Calculated properties

## amorphous InGaZnO4, O atom (bonded to 1 In, 1 Ga and 1 Zn; 2.43 Å from the defect) at an O vacancy (charge 0; the missing O was bonded to 2 In and 2 Zn; nearest metals In at 1.7 Å, Zn at 1.8 Å, In at 2.4 Å, Ga at 3.0 Å and Zn at 3.5 Å)
LAK on r²SCAN geometries results
remark: such values missed their lab check; a learned potential made the glass; includes a lasting rearrangement of the glass
C_Q (e²qQ/h) of ¹⁷O: 4.58 MHz